Simulation summary

MoCo(101) surface [P4/mmm]; r²SCAN; work function φ 4.89 eV
Zr2Nb4Fe7(01-12) surface [R-3m]; r²SCAN; work function φ 3.95 eV
Fe2TiAl [Fm-3m], (210) surface; r²SCAN; work function φ 3.98 eV
LuFe4P2(211) surface [P42/mnm]; r²SCAN; work function φ 4.21 eV
LaCrCoSi2(103) surface [P4/nmm]; GGA-PBEsol; work function φ 3.69 eV
Mn4Pd2Cu2N(100) surface [I4/mmm]; r²SCAN; work function φ 4.19 eV
L12 Ni3Ge(110) surface [Pm-3m]; r²SCAN; work function φ 4.69 eV
dihafnium silicide(115) surface [Fddd]; r²SCAN; work function φ 4.12 eV
ε-cobalt monosilicide(100) surface, no spin; GGA-PBEsol; work function φ 4.63 eV; vs measured: CoSi (P213): work function 4.87 eV (polycrystal)
NbV2S [Cmcm], (021) surface; r²SCAN; work function φ 4.14 eV
TaRu3B(110) surface [Pm-3m]; r²SCAN; work function φ 4.31 eV
hexagonal Mn3Ge(21-30) surface; r²SCAN; work function φ 4.13 eV